Simulation summary

| Crystal | Space group | Method | Calculated electronic band gap [eV] |
|---|---|---|---|
| Y6RhZn5 | Cmmm, orthorhombic | r2SCAN | 0.00 |